Simulation summary

At the DFT-r2SCAN level, Fe3CoB4 (iron cobalt boride) in Pm, monoclinic (remark: metallic, and in good metals electrons carry most of the heat) shows a bulk/shear modulus ratio of 1.49, a speed of longitudinal sound waves of 8.01 km/s, a sound velocity vT (shear mode) of 4.76 km/s, a mean sound velocity vm of 5.27 km/s, a Debye temp. of 786 K and a κph,min of 2.4 W m-1 K-1. According to DFT-r2SCAN, YbPb in P4/mmm has a L* of 80, an a* of 5, a CIE b* of 6 and a CIELAB chroma C* of 8.